With ωB97M-V//ωB97X-D3(BJ), we obtain for the gas-phase dissociation InMe2(iBu) → InMe(iBu) + CH3 (remark: not checked against measurements) a BDE at 0 K of 2.75 eV.